compound, system, method, remark, "Ge 3d5/2 binding energy (referenced to the vacuum level of the adsorbate-free surface, calibrated to one measured line) [eV]", Ge 3d5/2 binding energy shift relative to the substrate peak [eV]
"Ge(100)-p(2×2) (clean, buckled dimers)", "surface Ge atom (bonded to 3 Ge, and to Ta of the adsorbate; 0.4 Å below the adsorbate-free surface's top heavy atom) beside intact adsorbed TaCl5, surface concentration Γ = 0.78 nm⁻²", PBEsol ΔSCF on r²SCAN+rVV10 geometries, "its lab check passed, but had no case like this; a 3p hole stands in for the 3d one", 33.55, -0.28